Task: estimate the r2SCAN+rVV10 result for a (1 1 0) slab of La3ZnO (space group Imma).
Answer: surface energy 1.1 J/m2